Calculated properties

crystal & space group & case & theory & remark & result \\
\hline
Sb & - & (10-11) film, about 11 Å thick, with Bi for the outermost Sb & PBEsol & doubtful: a label or description may not fit the structure that was computed & density of states within about 0.2 eV of the Fermi energy 0.120 states/eV per atom \\
In2Bi & P63/mmc & (11-20) surface, 10.8 Å film & PBEsol & - & density of states within about 0.2 eV of the Fermi energy 0.472 states/eV per atom \\
(110)-oriented L21 Co₂MnSi surface & - & 7.9 Å thin film & vdW-DF2 & - & density of states within about 0.2 eV of the Fermi energy 0.670 states/eV per atom; near-E_F spin polarization 14.63 %; maximum site-projected spin moment 3.524 Bohr magnetons \\
NiS & Fm-3m & - & LDA & - & density of states within about 0.2 eV of the Fermi energy 0.656 states/eV per atom; average v_F 6.961 10⁵ m/s \\